DFT results

We ran ωB97M-V//ωB97X-D3(BJ) on the gas-phase dissociative electron attachment e⁻ + Zn(CH2tBu)Cl → Zn(CH2tBu)⁻ + Cl (remark: not checked against measurements) and found that its E_th (thermochemical, 0 K) is 3.85 eV. When the gas-phase dissociative ionization e⁻ + CoCl2(py) → CoCl(py)⁺ + Cl + 2 e⁻ (py: pyridine) is calculated with r2SCAN-D4//ωB97X-D3(BJ) (remark: not checked against measurements), the E_th (thermochemical, 0 K) is 10.73 eV. We ran B2GP-PLYP-D3(BJ)//ωB97X-D3(BJ) on dissociative electron attachment to gas-phase GeF2I2 yielding F⁻ and GeFI2 (remark: not checked against measurements) and found that its E_th (thermochemical, 0 K) is 1.58 eV. When dissociative electron ionisation of isolated La(SH) (products: La⁺, SH, 2 e⁻) is calculated with ωB97M-V//ωB97X-D3(BJ) (remark: not checked against measurements; spin-contaminated; an atom's spin-orbit lowering may be too small), the E_th (thermochemical, 0 K) is 9.29 eV.